Formula & Symmetry & measured & Method & Remark & Formation enthalpy [eV per atom] \\
\hline
MgSiO$_3$ & C2/m & MgSiO3 (enstatite, Pbca): formation enthalpy -1545.6 kJ/mol (298 K, assessed for consistency with phase equilibria) & DFT-PBE & doubtful: it includes the strain energy of another functional's geometry & -2.5 \\